| Formula | Symmetry | Case | Theory | Remark | Result |
|---|---|---|---|---|---|
| Ag2PbGeS2Se2 | C2 | - | r²SCAN | - | electron effective mass 0.51 m0 |
| TaMo5 | P2/m, #10 | under uniaxial strain of +1% in the [100] direction | CHGNet 0.3.0 (machine-learned potential) | without LO-TO splitting | maximum zone-center phonon frequency (no LO-TO splitting) 157 cm-1 |
| HfPtPdAu | I-4m2, #119 | - | PET-OMAD-S (machine-learned potential) | - | elastic tensor component C44 104.2 GPa; Voigt-Reuss-Hill Poisson ratio ν_VRH 0.321; longitudinal sound speed in the polycrystalline material 4.205 km s⁻¹; shear sound speed (polycrystalline) 2.161 km s⁻¹; Debye temperature (elastic) 284.4 K |
| NbSn3S8 | P-3m1, #164 | P = 1 GPa | r2SCAN+D3(BJ) | without LO-TO splitting | maximum zone-center phonon frequency (no LO-TO splitting) 346 cm-1 |